First-principles data

S replacing Te in BeCu₂SnTe₄ (beryllium copper tin telluride) (No. 82) (on 1 of 16 sublattice sites) was studied in r²SCAN, where its substitution energy equals -0.45 eV.

A neutral vacancy on the Au sublattice (14-fold site) in Sc-Au-In compound Sc₄Au₃In (No. 166) (32-site supercell, all Δμ = 0 relative to the elemental phases) was studied in PET-OMat-S (machine-learned potential), where its formation energy equals 2.20 eV.

Na₂Li₂RuO₄ (sodium lithium ruthenium oxide) (No. 12) was studied in PBEsol (remark: not the ground state), where its computed gap between filled and empty levels equals 0.157 eV.

Nb2WTiO8 (Cmmm) was studied in PBEsol, where its lowest optical phonon at the zone centre (negative if imaginary) equals 100.2 cm⁻¹.

Within PET-OMat-S (machine-learned potential), Al substituting for Cd in Cs2CdI4 (P21/m) (1 in 4) is found to have a substitution energy of 0.53 eV.

Within r2SCAN+D3(BJ)-ATM, Ba replacing La in orthorhombic lanthanum gallium oxide (on 1 of 8 sublattice sites) is found to have a net spin moment of the cell of 0.987 μB and a largest spin moment on one atom of 0.096 μB.

Within PBEsol, the (0001) surface of CoNi2 (P-3m1) (6.0 Å film) is found to have a density of states within about 0.2 eV of the Fermi level of 1.393 states/eV per atom, a spin polarisation near the Fermi level of -77.84 % and a largest spin moment on one atom of 1.787 μB.

Within PBEsol, Zr replacing Ni in spinel nickel orthogermanate (on 1 of 8 sublattice sites) is found to have a net spin moment of the cell of 12.04 μB and a largest spin moment on one atom of 1.522 μB.

the La-In-Ga compound La₃In₂Ga₂ (No. 12) was studied in optB88-vdW (remark: doubtful: it includes the strain energy of another functional's geometry), where its formation energy equals -0.57 eV per atom.

Within PBEsol, FeCo₃N₄ (iron cobalt nitride) (No. 215) is found to have a density of states within about 0.4 eV of the Fermi level of 0.652 states/eV per atom.

Within r²SCAN, VRb₂Cl₃F (No. 71) (remark: not the ground state) is found to have a volume of 25.2 Å³ per atom.

AgSrTeBr (No. 129) was studied in HSE06, where its lattice constant a equals 4.812 Å, its lattice constant c equals 9.949 Å, its density equals 5.809 g/cm³, its mean distance to the nearest neighbour equals 3.011 Å and its mean distance from Te to its 4 nearest neighbours equals 2.932 Å.

Within MS1, neutral Ti on the Cu site (9-fold site) in Mg-Ti-Cu compound MgTiCu₄ (No. 123) (calculated in a cell of 24 atoms) (remark: doubtful) is found to have a net spin moment of the cell of 4.511 μB.

Within PBEsol, a (112̄0)-oriented surface of Cr₃N (chromium nitride) (No. 182) (film 11.5 angstroms in thickness) is found to have a density of states within about 0.2 eV of the Fermi level of 0.999 states/eV per atom.

The (100) surface of Cd2SSe (Pmmn) (3.9 Å film) was studied in r²SCAN, where its mean distance to the nearest neighbour equals 2.507 Å, its distance between the film's outermost nuclei equals 2.554 Å and its shortest distance between two atoms equals 2.470 Å.

In experiments on Sr2SiO4 (P21/c), the formation enthalpy is -2329 kJ/mol (monoclinic). Within PBEsol+D3, β-distrontium silicate (No. 14) (remark: doubtful: it includes the strain energy of another functional's geometry) is found to have a formation energy of -3.26 eV per atom.

the Mo-Ni-Cu compound MoNiCu (No. 187) was studied in r²SCAN, where its density of states within about 0.2 eV of the Fermi level equals 0.391 states/eV per atom and its mean Fermi velocity equals 4.528 10⁵ m/s.

an ordered Ta₂W₀.₅Mo₀.₅(110) slab (No. 123) (film 9.1 angstroms in thickness) was studied in r²SCAN, where its mean distance to the nearest neighbour equals 2.699 Å, its distance between the film's outermost nuclei equals 6.745 Å and its shortest distance between two atoms equals 2.669 Å.

A neutral N vacancy (next to 2 Al and 4 Sc) in Sc4AlN5 (I4/m) (30-atom cell) was studied in r²SCAN (remark: doubtful), where its net spin moment of the cell equals 0.320 μB and its largest spin moment on one atom equals 0.021 μB.

the Ti-V-Mo-Pd compound TiVMo₂Pd₂ (No. 74) was studied in r2SCAN-L, where its volume equals 15.2 Å³ per atom.

A (110)-oriented surface of CoNiSi (cobalt nickel silicide) (No. 62) (film 4.4 angstroms in thickness) was studied in PBEsol, where its surface energy equals 2.46 J/m².

A (101̄0)-oriented surface of Mg-Rh-Cu compound Mg₃RhCu₂ (No. 164) (film 15.2 angstroms in thickness) was studied in r2SCAN+D3(BJ)-ATM, where its work function equals 3.81 eV.

A neutral vacancy on the As sublattice (site 2 of 2) in AsSeS (No. 1) (36-site supercell, all Δμ = 0 relative to the elemental phases) was studied in HSE06+D3(BJ) (remark: doubtful: it includes the strain energy of another functional's geometry), where its formation energy equals 1.48 eV.

Within PBEsol, a neutral vacancy on the Mo sublattice in Mo-Cu-Al compound MoCuAl₂ (No. 123) (calculated in a cell of 32 atoms) is found to have a density of states within about 0.4 eV of the Fermi level of 0.495 states/eV per atom, a spin polarisation near the Fermi level of 7.48 % and a largest spin moment on one atom of 0.305 μB.

Within r2SCAN+SOC, Ge replacing Ga in La-Ag-Ga-Al compound La₂Ag₃GaAl₄ (No. 115) (on 1 of 4 sublattice sites) is found to have a density of states within about 0.4 eV of the Fermi level of 0.421 states/eV per atom.

The (11-20) surface of Cu2Al3 (P-3m1) (6.1 Å film) was studied in HSE06, where its work function equals 4.62 eV.

Within PBEsol+SOC, Rh substituting for Ti in ilmenite-type ZnTiO3 (R-3) (1 in 8) is found to have a net spin moment of the cell of 0.928 μB, a largest spin moment on one atom of 0.483 μB and a largest orbital moment on one atom, in size of 0.174 μB.

Within vdW-DF2, a (101̄1)-oriented surface of Hf-Zn compound Hf₆Zn₇ (No. 166) (film 13.3 angstroms in thickness) is found to have a work function of 3.39 eV.

A (112̄0)-oriented surface of Sc-Pt-Ni compound Sc₄PtNi₃ (No. 166) (film 6.7 angstroms in thickness) was studied in r2SCAN+rVV10 (remark: doubtful), where its density of states within about 0.2 eV of the Fermi level equals 0.745 states/eV per atom.

Within r²SCAN, K₂AuBr₄ (potassium gold bromide) (No. 123) is found to have a bulk modulus of 13 GPa.

Within r2SCAN+D4, a CuLi₄NBr₂(100) slab (No. 71) (film 5.5 angstroms in thickness) is found to have a work function of 3.50 eV.

Ag₂BeSiSe₄ (No. 82) was studied in r²SCAN, where its mean electron effective mass equals 0.17 electron masses.